r2SCAN meta-GGA run on substitutional H on an O site in amorphous gallium zinc oxide (Ga/Zn = 5/1), q = 0, H–Ga = 1.74 Å, H–Zn = 1.74 Å, nearest O at 2.52 Å from H (remark: a learned potential made the glass) finished: net Bader charge of H = -0.49 e